Calculations on NbWC2 [Pmm2] (+3% uniaxial strain along [100], other dimensions held) with DFT-PBEsol yield a density of states within about 0.4 eV of the Fermi energy of 0.542 states/eV per atom, an energy relative to the unstrained structure of 22.97 meV/atom and a uniaxial tensile stress (negative in compression) of 23.06 GPa. With SCAN+rVV10, we obtain for PtCuO4 [I41md] a density of states within about 0.4 eV of the Fermi energy of 0.688 states/eV per atom, a near-E_F spin polarization of -3.64 % and a max. atomic spin moment m_s of 0.475 Bohr magnetons. With MS1, we obtain for Sc3IrZn2 [P4/mmm] a density of states within about 0.4 eV of the Fermi energy of 0.585 states/eV per atom. With DFT (r2SCAN), we obtain for ordered Ti3Co2Si1.5Ge1.5 [Amm2] a density of states within about 0.4 eV of the Fermi energy of 0.754 states/eV per atom. With DFT (LDA), we obtain for Ni7CuIn4 [P-6m2] a density of states within about 0.4 eV of the Fermi energy of 0.702 states/eV per atom. Calculations on Pt6AlIn [P4/mmm] (P4/mmm order with 67% unlike pairs) with DFT (r2SCAN) yield a density of states within about 0.4 eV of the Fermi energy of 0.619 states/eV per atom and an energy relative to the Fm-3m ordering of -12.75 meV/atom. Calculations on Hf3Pt5 [Pbam] (on the lattice of Hf3Rh5) with DFT (r2SCAN) (remark: doubtful: the average over energy may be far from the value at the Fermi level itself, and can even change the other way) yield a density of states within about 0.4 eV of the Fermi energy of 0.502 states/eV per atom. With hybrid DFT (HSE06), we obtain for InGaAlSb3 [P1] (Cm order) (remark: doubtful: the cells may differ in a second way, such as a distortion that only some of them made, so their differences needn't come from the stated change) a density of states within about 0.4 eV of the Fermi energy of 0.338 states/eV per atom.